FeVSe₂Te₂, ultrathin sheet, at the lattice parameters of FeVS₂Te₂ by DFT (PBEsol) (remark: doubtful) => WF 4.10 eV